Calculated properties

r2SCAN meta-GGA gives Fe3Co7 (P4/mmm) a density of 8.58 g/cc, a formation energy with respect to competing phases of 10 meV atom⁻¹, an E_coh per atom of 4.83 eV atom⁻¹ and a N(EF) of 0.78 per eV per atom.
r2SCAN meta-GGA predicts that Ti₃₅Ta (P-6m2, hexagonal) (without spin polarization) has a density of 4.94 g/cc, an E_coh per atom of 4.75 eV atom⁻¹ and a N(EF) of 0.872 per eV per atom.